According to r²SCAN, a (10-10)-oriented surface of In2GaAs2Sb [P-3m1, #164] (10.2 Å film) (remark: doubtful) has a density of states within about 0.2 eV of the Fermi energy of 0.272 states/eV per atom.
According to vdW-DF-cx, BaZrP2 (barium zirconium phosphide) [R-3m, #166] has a density of states within about 0.2 eV of the Fermi energy of 0.190 states/eV per atom and an average v_F of 5.320 10⁵ m/s.
According to GGA-PBEsol, a (100)-oriented surface of Ta6Nb intermetallic [C2/m, #12] (5.1 Å film) has a density of states within about 0.2 eV of the Fermi energy of 1.180 states/eV per atom.
According to WC, a (110)-oriented surface of CaLaPdAu intermetallic [F-43m, #216] (12.7 Å film) (remark: doubtful) has a density of states within about 0.2 eV of the Fermi energy of 0.755 states/eV per atom.
According to HSE, MnNi3Ga [C2/c] has a density of states within about 0.2 eV of the Fermi energy of 0.295 states/eV per atom, a spin polarisation of the electronic states near the Fermi level of -10.66 % and a largest on-site spin moment of 3.880 μ_B.
According to r2SCAN-L, V4AuC2S [P-6m2, #187] has a density of states within about 0.2 eV of the Fermi energy of 0.703 states/eV per atom.
According to GGA-PBEsol, Ta2NiSi2 (tantalum nickel silicide) [C2/m, #12] has a density of states within about 0.2 eV of the Fermi energy of 0.196 states/eV per atom.
According to vdW-DF, a (11-20)-oriented surface of Sr2P (strontium phosphide) [R-3m, #166] (11.1 Å film) has a density of states within about 0.2 eV of the Fermi energy of 0.307 states/eV per atom.
At the HSEsol level, V3Rh2Pt [P4/mmm] shows a density of states within about 0.2 eV of the Fermi energy of 0.726 states/eV per atom.
According to GGA-PBEsol, a (100)-oriented surface of Nb5SiAs2 [I4/mcm, #140] (10.0 Å film) has a density of states within about 0.2 eV of the Fermi energy of 0.676 states/eV per atom.
At the HSE level, a (11-20)-oriented surface of YRh2PdGa4 intermetallic [R-3m, #166] (4.2 Å film) shows a density of states within about 0.2 eV of the Fermi energy of 0.384 states/eV per atom.
At the WC level, a (100)-oriented surface of Zr2Rh2Ag intermetallic [P4/mbm, #127] (3.7 Å film) (remark: doubtful) shows a density of states within about 0.2 eV of the Fermi energy of 0.818 states/eV per atom.
At the GGA-PBEsol level, a film with its surfaces parallel to the (110) planes of FePd2Zn intermetallic (about 8 Å thick, with Ag for the outermost Zn) shows a density of states within about 0.2 eV of the Fermi energy of 0.663 states/eV per atom and a largest on-site spin moment of 3.145 μ_B.
At the HISS level, the (110) surface of NbPdGa [I4mm] (10.2 Å film) shows a density of states within about 0.2 eV of the Fermi energy of 0.469 states/eV per atom.
At the GGA-PBEsol level, a (10-10) film of Mo2Zn (about 12 Å thick ({211} on the underlying cubic axes)) shows a density of states within about 0.2 eV of the Fermi energy of 0.750 states/eV per atom.
According to HISS+SOC, a (101)-oriented surface of β-MoNi4 (6.0 Å film) has a density of states within about 0.2 eV of the Fermi energy of 0.640 states/eV per atom.
According to GAM, a (0001)-oriented surface of titanium digermanide [P6_222, #180] (11.3 Å film) has a density of states within about 0.2 eV of the Fermi energy of 0.612 states/eV per atom.
According to r2SCAN+SOC, a (100)-oriented surface of AuZn5 intermetallic [P2_1/m, #11] (7.7 Å film) has a density of states within about 0.2 eV of the Fermi energy of 0.346 states/eV per atom.
At the GGA-PBEsol level, a (0001)-oriented surface of Pu2TaRh9 intermetallic [P-3m1, #164] (13.6 Å film) shows a density of states within about 0.2 eV of the Fermi energy of 2.893 states/eV per atom.
According to optB88-vdW, a film with its surfaces parallel to the (001) planes of Sc2NiAl4Si2 (scandium nickel aluminum silicide) (about 9 Å thick (on the ordered crystal's own axes), with Hf for the outermost Sc) has a density of states within about 0.2 eV of the Fermi energy of 0.482 states/eV per atom.
At the r²SCAN level, a (11-20)-oriented surface of 211 MAX phase Hf2AlC (4.9 Å film) shows a density of states within about 0.2 eV of the Fermi energy of 0.747 states/eV per atom.
At the r²SCAN level, U2O2Te [I4/mmm, #139] (remark: doubtful) shows a density of states within about 0.2 eV of the Fermi energy of 0.620 states/eV per atom and a spin polarisation of the electronic states near the Fermi level of 99.90 %.
At the r2SCAN+SOC level, the (100) surface of HfZr2Ga2 [P4/mbm] (7.2 Å film) shows a density of states within about 0.2 eV of the Fermi energy of 1.276 states/eV per atom.
At the rMGGAC level, a (010)-oriented surface of Mg4La2PtAg intermetallic [Amm2, #38] (11.0 Å film) shows a density of states within about 0.2 eV of the Fermi energy of 0.599 states/eV per atom.